Task: estimate the rev-vdW-DF2 with HSE06 band edges result for interstitial K (Kᵢ) in c-silicon (with the pure elements as reservoirs) (remark: a lower state may be missing; not checked against measurements).
Answer: formation energy with Fermi level in mid gap 4.03 eV and most stable charge with Fermi level in mid gap 1 e

Q: What does r2SCAN+rVV10 give for P21/c ZrO₂ with 12.5% of the cations replaced by Ga, charge-balanced by O vacancies at 3.12% site concentration (stress-free, one quasi-random Zr28Ga4O62 cell)?
A: The effective coordination number of Ga is 5.5, the mean bond length of Ga is 1.994 Å, the effective coordination number of Zr is 6.5, the mean bond length of Zr is 2.131 Å, the effective coordination number of O is 3.3 and the mean bond length of O is 2.113 Å.

Task: estimate the PBE0-D3(BJ)/SMD//B3LYP-D4 with 12 explicit outer waters result for NH₂OH binding to [Sc(H₂O)₇]³⁺ in water (giving [Sc(NH₂OH)(H₂O)₆]³⁺ + H₂O) (ligand, in any protonation state: hydroxylamine) (remark: the same calculation in ωB97M-V/SMD missed its lab check; the method's mean absolute error on like measurements is 2.2 log units; a structure keeps a stray imaginary mode).
Answer: log10 of the binding constant at 25 °C 6.7

Task: estimate the PBE0-D3(BJ)//ωB97X-D3(BJ) result for the gas-phase dissociative electron attachment e⁻ + CFI3 → CFI2⁻ + I (remark: not checked against measurements).
Answer: thermochemical threshold energy at 0 K -0.62 eV

Q: What does r2SCAN with HSE06 band edges give for Cl on C's site in B4C [Cm] (on the 2a site with 4 B neighbours at a mean 1.56 Å, in the growth that favours it most, with chemical potentials relative to the elements of -1.49 eV for Cl and -0.55 eV for C) (remark: not converged with the cell's size; an unsure finite-size correction; not checked against measurements)?
A: The formation energy with Fermi level at valence band top (charge +3) is 3.76 eV.

Q: What does CCSD(T)//ωB97X-D3(BJ) give for the gas-phase dissociative ionization e⁻ + TiF(NMe2) → Ti(NMe2) + F⁺ + 2 e⁻ (remark: not checked against measurements; a ground state's spin is unsure)?
A: The thermochemical threshold energy at 0 K is 24.00 eV.

Q: What does transition-state theory on ωB97M-V//r2SCAN+rVV10 give for butyltrihydroxysilane adsorbed on amorphous Si₃N₄ with 4.3×10¹⁴ cm⁻² NH₂ and 4.3×10¹⁴ cm⁻² NH (1.16 nm² cell) (remark: not checked against measurements; one patch of a glass that a learned potential made; the slab has a lower form)?
A: The Arrhenius activation energy of molecular desorption (250 °C) is 1.32 eV, the log10 of the rate constant of molecular desorption in s⁻¹ (150 °C) is 4.5, the log10 of the rate constant of molecular desorption in s⁻¹ (250 °C) is 7.5, the log10 of the rate constant of molecular desorption in s⁻¹ (350 °C) is 9.5 and the log10 of the rate constant of molecular desorption in s⁻¹ (450 °C) is 11.0.

Q: What does PBE0-D3(BJ)//ωB97X-D3(BJ) give for the gas-phase dissociative electron attachment e⁻ + InF3(NHMe2) → InF3⁻ + HNMe2 (remark: not checked against measurements)?
A: The thermochemical threshold energy at 0 K is -0.87 eV.

Task: estimate the CCSD(T)//ωB97X-D3(BJ) result for the gas-phase ion-pair formation e⁻ + AlMe3(NH3) → AlMe2(NH3)⁺ + CH3⁻ + e⁻ (remark: not checked against measurements).
Answer: thermochemical threshold energy at 0 K 8.53 eV

Task: estimate the optB88-vdW on rev-vdW-DF2 geometries result for an ordered monolayer of the carboxylic acid C5H10O2 (R-COOH → RCOO* + ½ H2, R = butyl) on pristine Co(0001) (3.81 molecules per nm², 1 per cell) (remark: not checked against measurements).
Answer: reaction energy per molecule (from the uncoated surface and the gas, negative if favourable) -1.52 eV

Q: What does r2SCAN-D4//ωB97X-D3(BJ) give for the gas-phase dissociative electron attachment e⁻ + AlCl2(OtBu) → AlCl2⁻ + OtBu (remark: not checked against measurements)?
A: The thermochemical threshold energy at 0 K is 2.58 eV.

Q: What does ωB97X-D3(BJ) give for the product-side complex on the gas-phase ligand-exchange pathway from CrO₂Cl₂ + AlH₃ to CrH(O)₂Cl + AlH₂Cl (singlet)?
A: The Cl-Al Mayer bond order (additional bond between the two reactants) is 0.77 and the total Hirshfeld charge on the first reactant's atoms is -0.24 e.

Task: estimate the RPBE//rev-vdW-DF2 result for Cu4Al [P213].
Answer: harmonic enthalpy of formation at 298 K -0.120 eV/atom

Q: What does B3LYP-D4/C-PCM give for the third transition state in the aqueous cleavage of the Si-O bond of Si(OSiH3)(OH)F-OSiH3 (a cluster model of SiO2) by HF (3 further explicit waters, etchant at 1 mol/L, associative path; at this point: Si-O breaks)?
A: The Si-O distance (bond to the leaving group) is 2.249 Å and the magnitude of the imaginary frequency is 153 cm-1.

Q: What does PBE0-D3(BJ)/SMD//B3LYP-D4 give for neutral aqueous hydrolysis of the Si–O linkage in a Si(NH₂)₃-OSiH₃ cluster representing silicon oxynitride (3 further explicit waters, in pure water, associative path) (remark: this method missed its lab check)?
A: The Gibbs energy of the reactant complex relative to the separated reactants (25 °C) is 3.0 kJ/mol, the Gibbs energy of the first transition state relative to the separated reactants (Si-O forms and H transfer, 25 °C) is 64.0 kJ/mol, the Gibbs energy of the first intermediate relative to the separated reactants (adduct, 25 °C) is 63.0 kJ/mol, the Gibbs energy of the second intermediate relative to the separated reactants (adduct, 25 °C) is -15.0 kJ/mol, the Gibbs energy of the third transition state relative to the separated reactants (H transfer, 25 °C) is 4.8 kJ/mol and the Gibbs energy of the third intermediate relative to the separated reactants (adduct, 25 °C) is -10.8 kJ/mol.

Task: estimate the ωB97M-V//PBE0-D3(BJ) result for the gas-phase reaction HfCp2Cl2 + NH3 → HfCp2Cl(NH2) + HCl (remark: not checked against measurements).
Answer: reaction enthalpy at 298 K 92.4 kJ/mol, Gibbs energy of reaction at 298 K and 1 bar 92 kJ/mol, Gibbs energy of reaction at 500 K and 1 bar 92 kJ/mol and Gibbs energy of reaction at 700 K and 1 bar 90 kJ/mol

Q: What does ωB97M-V//ωB97X-D3(BJ) give for removal of one neutral bromine atom from gaseous VOBr₂⁻ to leave VOBr⁻ (remark: not checked against measurements; unsure, as CCSD(T) disagrees)?
A: The dissociation energy at 0 K is 4.53 eV.

Q: What does r2SCAN on r2SCAN+rVV10 geometries give for a Zr atom (in Cl3Zr; bonded to 3 Cl, and to 2 O of the surface) of the adsorbed product of the step O-H* + ZrCl4 → O-ZrCl3* + HCl on hydroxylated wurtzite ZnO(0001) (5.6 bridging OH/nm²) (coverage 0.92 per nm²) (remark: the slab has an unscreened polarization field; the product may have lower forms)?
A: The Bader charge of Zr (ground state) is 2.45 e.

Q: What does DFT-r2SCAN give for ordered C-for-Ga substitution (1 per 8 Ga sites) in gallium arsenide [F-43m] (neutral Ga7CAs8 cell of symmetry F-43m, in shear on (111) along [11-2], other stresses relaxed)?
A: The true shear stress (at 21% shear strain) is 4.88 GPa, the true shear stress (at 24.5% shear strain) is 5.17 GPa, the true shear stress (at 28% shear strain) is 5.29 GPa, the true shear stress (at 31.5% shear strain) is 5.26 GPa and the true shear stress (at 35% shear strain) is 4.94 GPa.

Task: estimate the DFT-PBEsol result for CaPt₅ [P6/mmm] (r2SCAN structure).
Answer: mean Fermi velocity 5.89 ×10⁵ m/s

Q: What does harmonic transition-state theory on optB88-vdW//rev-vdW-DF2 give for the reaction between surface-bound Ta(NH₂)F₄ and one hydrogen adatom to give Ta(NH₂)F₃ and HF, both adsorbed, on the N-terminated (10-11) face of epsilon-phase TaN (remark: the same calculation in rev-vdW-DF2 missed its lab check on barriers; a reactant or product has no intact minimum)?
A: The log10 of the forward rate constant in s⁻¹ (200 °C, per site at unit coverages) is -12.7, the log10 of the forward rate constant in s⁻¹ (300 °C, per site at unit coverages) is -8.1 and the log10 of the forward rate constant in s⁻¹ (400 °C, per site at unit coverages) is -4.9.

Task: estimate the PBEsol + Boltzmann transport with a constant mean free path result for YPt₂In [P6₃/mmc] (r2SCAN structure) (remark: not checked against measurements).
Answer: transverse orbital magnetoresistance Δρ/ρ (averaged over three axes, with field times mean free path at 100 T nm) 1.3 %, transverse orbital magnetoresistance Δρ/ρ (averaged over three axes, with field times mean free path at 1000 T nm) 37 %, longitudinal orbital magnetoresistance Δρ/ρ (averaged over three axes, with field times mean free path at 100 T nm) 0.64 % and longitudinal orbital magnetoresistance Δρ/ρ (averaged over three axes, with field times mean free path at 1000 T nm) 15 %

Q: What does harmonic transition-state theory on RPBE//rev-vdW-DF2 give for the elementary step CCHCHCHCC* + * → CCHCCHCC* + H* on Ru(10-15) (remark: the barrier may be far too high, as the path may not begin at the reactant's lowest pose)?
A: The log10 of the forward rate constant in s⁻¹ (200 °C) is -3.2, the log10 of the forward rate constant in s⁻¹ (300 °C) is -0.3, the log10 of the forward rate constant in s⁻¹ (400 °C) is 1.8 and the log10 of the backward rate constant in s⁻¹ (300 °C, per site at unit coverages) is 3.8.

Q: What does rev-vdW-DF2//r2SCAN+rVV10 give for the reaction OH* + EtSH → SEt* + H2O (surface group's replacement) on hydroxylated m-ZrO₂(-111), OH_br density = 4.5 nm⁻² (br = bridging) (1.33 nm² cell) (remark: not checked against measurements; no saddle was found; the barrier from the intact adsorbed state is unknown; the product isn't quite the equation's)?
A: The overall barrier (largest rise from any state to a later one, desorption included) is 0.97 eV.

Q: What does r2SCAN-D4//ωB97X-D3(BJ) give for Br-atom loss on electron ionization of gaseous AsBr₃ (products: AsBr₂⁺ + Br + 2 e⁻) (remark: not checked against measurements)?
A: The thermochemical threshold energy at 0 K is 10.98 eV.

Task: estimate the rev-vdW-DF2 on r2SCAN+rVV10 geometries result for one Nb atom on free-standing pristine monolayer 1T-PtSe2 (remark: not checked against measurements; may not be converged).
Answer: barrier to pass through the sheet from where it lands 0.92 eV

Task: estimate the DFT-r2SCAN result for interstitial H (Hᵢ) in sinoite (disilicon dinitride oxide) (charge +1, C1 symmetry, local vibrational mode: the only one, mainly a stretch of N-H).
Answer: isotope shift of the harmonic wavenumber (D in place of the defect's H) -880.2 cm-1, harmonic H/D wavenumber ratio (D in place of the defect's H) 1.371 and isotope shift of the harmonic wavenumber (¹⁵N in place of ¹⁴N at an N 1.04 Å from the defect's H) -6.8 cm-1

Q: What does ωB97X-D3(BJ) give for gaseous SnCl3(NC4H8)⁻ (doublet, anion of: trichloro(pyrrolidino)tin)?
A: The largest Cl-Sn-N angle is 99 degrees.

Task: estimate the ωB97M-V//ωB97X-D3(BJ) result for the gas-phase dissociative electron attachment e⁻ + MoCl5(SMe2) → MoCl4(SMe2) + Cl⁻ (remark: not checked against measurements).
Answer: thermochemical threshold energy at 0 K -2.05 eV

Task: estimate the r2SCAN ΔSCF on r2SCAN+rVV10 geometries result for a C atom (in C6H15O3Si; bonded to 3 H and C; one of 3 alike) of reacted Si(OEt)4 (split into C6H15O3Si (on Al and Ru) and C2H5O (on Al and Ru)) on bare RuAl(110) (coverage 1.00 per nm²) (remark: its lab check passed, but had no case like this; other products may be lower).
Answer: core-level C 1s binding energy (from the Fermi level, calibrated to one measured line) 284.97 eV

Q: What does r2SCAN+rVV10 give for a cluster of 4 Ru atoms on a single layer of 1T-SnS₂ (lowest form found, unreacted with the surface) (remark: this method missed its lab check; a much lower form may have been missed; rests on an intact structure that is metastable against reacting with the surface; the flat form isn't level)?
A: The energy to detach one atom as an isolated adatom is 2.85 eV and the energy to split into adsorbed clusters of 2 and 2 atoms is 5.53 eV.

Task: estimate the DFT-PBEsol result for Pt5ZnP [P4/mmm] (r2SCAN structure).
Answer: mean Fermi velocity 5.35 ×10⁵ m/s